Calculated properties

Compound  Symmetry  Case  Functional  Remark  Result
Sc3Pd12Sb  P4/mmm, no. 123  neutral Pd vacancy (V_Pd) (site 2 of 5), 32 atoms/cell  r²SCAN  -  mean radial displacement of the defect's first coordination shell (positive outward) -0.046 Å; largest host-atom relaxation distance 0.082 Å
Hf3ZrC2Sn2  P3m1  neutral Zr-on-Hf antisite (site 2 of 3), 32-atom cell, from the pure elements  HSE  doubtful: it includes the strain energy of another functional's geometry  defect formation enthalpy ΔHf -0.15 eV
NaCu2H2Se2O10  C2/m, no. 12  neutral O vacancy (V_O) (site 2 of 4), 34 atoms/cell  r²SCAN  -  mean radial displacement of the defect's first coordination shell (positive outward) 0.428 Å; largest host-atom relaxation distance 1.432 Å
TaRuRhGe  -  (100) film, ca. 8 Å thick, outermost rhodium exchanged for platinum  GGA-PBEsol  -  work function 4.82 eV
Rh2InSi  P4/mmm, no. 123  neutral Si-on-In antisite (Si_In), 32 atoms/cell  AM05  -  density of states within about 0.4 eV of the Fermi energy 0.363 states/eV per atom
YMn2B2  I4/mmm, no. 139  -  PBEsol+DMFT  -  largest local d moment surviving at long times in the paramagnet 1.109 μ_B; largest unscreened (instantaneous) d-shell local moment 2.214 μ_B
Ba2MgZn3Si4  P-4m2, no. 115  Pb substitutional on Si (Pb_Si) (site 1 of 3), with 5% lead  r²SCAN  -  unit-cell edge length a 4.466 Å; lattice parameter c 10.85 Å; average nearest-neighbor distance at the 4-coordinate dopant site 2.807 Å; relative variation of the volume per atom 1.309 %
Mn3Ir5  Cmmm, no. 65  -  r²SCAN  -  unit-cell edge length a 7.341 Å; cell parameter along the b axis 7.792 Å; lattice parameter c 3.886 Å
PdGaAl  I4mm, no. 107  -  DFT-LDA  -  theoretical band gap 0.00 eV
V9Mo2  C2/m, no. 12  Zr substitutional on vanadium (Zr_V) (site 3 of 5), with 3.7% zirconium  GGA-PBEsol  -  density of states within about 0.4 eV of the Fermi energy 1.327 states/eV per atom
La2IrRhB2N2(001) slab  P-4m2, no. 115  d_slab = 7.5 Å  r²SCAN  -  average nearest-neighbor distance 1.969 Å; distance between the top and bottom atomic planes of the slab 5.093 Å; shortest interatomic contact 1.453 Å
Pd3AuSn6(11-20) slab  R-3m, no. 166  d_slab = 8.8 Å  TM  -  work function 4.45 eV